Calculated properties

When CdAg$_2$SiTe$_4$ in I$\bar{4}$2m is calculated with PBEsol, the shear modulus (Hill average) is 15.05 GPa, the Young's modulus (Hill average) is 40.90 GPa, the elastic constant C11 is 61.27 GPa, the elastic constant C12 is 41.77 GPa and the elastic constant C13 is 42.30 GPa.
We ran r2SCAN on GaKC$_2$O$_6$ in R$\bar{3}$ and found that its electron effective mass is 1.01 electron masses.
When Cs2AgBr in P4/mmm is calculated with PBEsol, the hole mass (harmonic mean over directions) is 0.308 m_e, the shear modulus (Hill average) is 8.08 GPa, the Young's modulus (Hill average) is 19.95 GPa, the elastic constant C11 is 21.89 GPa and the elastic constant C12 is 7.45 GPa.
We ran B3LYP on BaAg2Se2 in I4/mmm and found that its theoretical band gap is 1.92 eV.
When InAlO$_2$ in I4mm (under uniaxial strain of -1% in the [110] direction) is calculated with r2SCAN+D4 (remark: without LO-TO splitting), the highest zone-center phonon is 666 cm⁻¹.
When Zr3SeTe5 in P3m1 (+1.6% biaxial strain in the (0001) plane) is calculated with mBEEF, the density of states within about 0.2 eV of the Fermi level is 0.163 states/eV per atom.
When In$_2$Rb$_2$SiGe$_3$O$_{12}$ in P1 is calculated with r2SCAN+D3(BJ), the mean electronic relative permittivity is 3.239 and the long-wavelength refractive index (mean over directions) is 1.800.
We ran MACE-MPA-0 (machine-learned potential) on CdBeO$_2$ in I$\bar{4}$2d (under uniaxial strain of -2% in the [100] direction) and found that its volume is 10.8 Å³ per atom.
We ran PBEsol on Fe3Ge in Pm-3m (-3% uniaxial strain along [111]) (remark: without LO-TO splitting) and found that its highest zone-center phonon is 305 cm⁻¹.
When Re2CoSn3 in Cmmm is calculated with r2SCAN, the formation energy is 0.31 eV per atom.
We ran PBE0 on Cs2PbF6 in P-3m1 (at 4.5 GPa) and found that its theoretical smallest direct gap is 6.788 eV.
We ran PBEsol on Sb$_2$ScAlO$_6$ in R3m and found that its electron effective mass is 0.50 electron masses.
When CuGaSeTe in I212121 (+2.4% biaxial strain in the (100) plane) is calculated with r2SCAN, the longest distance from Ga to its first shell of neighbours is 2.631 Å and the strain normal to the (100) plane is -2.693 %.
When AlB2-type niobium diboride in P6/mmm (+2.4% shear deformation between [11$\bar{2}$0] and [0001]) is calculated with r2SCAN (remark: without LO-TO splitting), the highest zone-center phonon is 797 cm⁻¹.
When Ga5P2As2Sb in I-4m2 is calculated with PBEsol, the hole mass (harmonic mean over directions) is 0.101 m_e, the shear modulus (Hill average) is 43.04 GPa, the Young's modulus (Hill average) is 107.2 GPa, the elastic constant C11 is 136.5 GPa and the elastic constant C12 is 24.39 GPa.
We ran PBEsol on Ru$_2$TiGe in Fm$\bar{3}$m (+5.4% shear deformation between [110] and [001]) and found that its lowest optical phonon at the zone centre (negative if imaginary) is 184.1 cm⁻¹.